Ag2Mg5Cd3I18 in P321, (10-11) surface | r²SCAN+rVV10 (remark: perhaps lowered by a distortion) | surface energy σ: 0.20 J/m^2
MgSb2Se2S2 in R-3m | r²SCAN+rVV10 | atomic volume: 23.9 A^3/atom
AcPtSb in P63/mmc | r²SCAN | atomic volume: 27.4 A^3/atom
Ba$_3$Zr$_2$O$_7$ in I4/mmm | r²SCAN | atomic volume: 16.1 A^3/atom
Ca$_2$PrAs$_2$Br in P$\bar{3}$m1, temperature: 300 | r²SCAN+rVV10 | κ$_L$ along c at 300 K (r2SCAN-BTE): 1.23 W/m·K
NbSbO$_5$ in C2 | HSE06 | theoretical minimum vertical gap between the valence and conduction bands: 4.26 eV | bandgap calculated with spin–orbit coupling (SOC): 4.26 eV | calculated density: 5.95 g/cc | energy relative to competing phases: 16 meV per atom
Sr2AgInP2H2 in P-4m2 | HSE06 | theoretical energy gap: 1.20 eV
RuP$_4$ in P4$_1$2$_1$2 | r²SCAN | calculated density: 4.82 g/cc | energy relative to competing phases: 19 meV per atom | E$_{coh}$: 4.48 eV atom⁻¹; vs measured: RuP4 (r (CdP4 type), P21/c): density = 4.86 g/cm³ (298 K, X-ray density)
GdZn$_3$P$_3$ in P6$_3$/mmc | r²SCAN | theoretical minimum vertical gap between the valence and conduction bands: 1.19 eV
RuBe$_2$Al$_4$ in Cmmm | GGA-PBEsol | calculated density: 3.99 g/cc | energy relative to competing phases: 70 meV per atom | DOS at the Fermi level: 0.18 per eV per atom
defect chalcopyrite MnGa$_2$S$_4$ (211) surface | r²SCAN | surface energy σ: 0.59 J/m^2
AgZn$_3$ in R$\bar{3}$m | r²SCAN | atomic volume: 15.0 A^3/atom